Computed values

Within HSE06, a complex of a substitutional B atom and a substitutional Zn atom in Si (silicon) (charge 0, spin 1/2, about Cs symmetry, nucleus: Si with 4 Si at 2.35 to 2.36 Å, 3.79 Å from the atom with the most spin, mean of 2 alike) (remark: the ground state is unsure; probably depends on the cell's size; the isotropic part lacks core polarization) is found to have a ²⁹Si A-tensor principal component of least magnitude of -2.43 MHz, a ²⁹Si principal hyperfine coupling constant (intermediate in magnitude) of -2.51 MHz and a ²⁹Si HF tensor principal value A_ii (largest in magnitude) of -10.6 MHz.
Fe on Si's site in beta-Si3N4 (space group P63/m) (charge -2, spin 2, about Cs symmetry, nucleus: Si with 4 N at 1.65 to 1.75 Å, 2.99 Å from the atom with the most spin) was studied in HSE06 (remark: the isotropic part lacks core polarization), where its ²⁹Si A-tensor principal component of least magnitude equals 0.05 MHz, its ²⁹Si principal hyperfine coupling constant (intermediate in magnitude) equals 0.25 MHz and its ²⁹Si HF tensor principal value A_ii (largest in magnitude) equals -1.51 MHz.
A vacancy of Si next to interstitial H in α-quartz SiO2 (space group P3221) (charge 0, spin 1/2, about C1 symmetry, nucleus: Si with 4 O at 1.59 to 1.71 Å, 2.46 Å from the atom with the most spin) was studied in HSE06 (remark: the isotropic part lacks core polarization), where its ²⁹Si A-tensor principal component of least magnitude equals 8.59 MHz, its ²⁹Si principal hyperfine coupling constant (intermediate in magnitude) equals 9.30 MHz and its ²⁹Si HF tensor principal value A_ii (largest in magnitude) equals 10.8 MHz.
F on C's site next to interstitial F in 4H-SiC (space group P63mc) (4H polytype, charge +1, spin 1/2, on the quasi-cubic site of C, about C1 symmetry, nucleus: Si with 1 F at 1.76 Å and 3 C at 1.83 to 1.85 Å, 3.51 Å from the atom with the most spin) was studied in HSE06 (remark: probably depends on the cell's size; the isotropic part lacks core polarization), where its ²⁹Si A-tensor principal component of least magnitude equals -5.06 MHz, its ²⁹Si principal hyperfine coupling constant (intermediate in magnitude) equals -5.24 MHz and its ²⁹Si HF tensor principal value A_ii (largest in magnitude) equals -28.5 MHz.
Within HSE06, Ti on the Si site in sinoite (disilicon dinitride oxide) (charge -1, spin 1/2, about C1 symmetry, nucleus: Si with 1 O at 1.63 Å and 3 N at 1.67 to 1.74 Å, 3.23 Å from the atom with the most spin) (remark: the isotropic part lacks core polarization) is found to have a ²⁹Si A-tensor principal component of least magnitude of -29.5 MHz, a ²⁹Si principal hyperfine coupling constant (intermediate in magnitude) of -29.9 MHz and a ²⁹Si HF tensor principal value A_ii (largest in magnitude) of -34.1 MHz.